α-cristobalite SiO2(101) surface with 4.9 single silanol groups/nm², reaction O-Si(OH)(OEt)2* + H2O → O-Si(OH)2(OEt)* + EtOH (co-reactant's ligand exchange; following O-H* + Si(OEt)4 → O-Si(OEt)3* + EtOH and then O-Si(OEt)3* + H2O → O-Si(OH)(OEt)2* + EtOH; the grafted Si is bonded to one O of the surface), periodic cell with a 1.63 nm² cross section
functional: HSE06-D3(BJ)//r²SCAN+rVV10
remark: r2SCAN+rVV10 missed its lab check on barriers; a higher saddle may lie on the way
activation barrier (from the adsorbed state): 1.35 eV
transition-state energy (relative to the separated reactants): 0.60 eV
reverse barrier (from the adsorbed products): 1.30 eV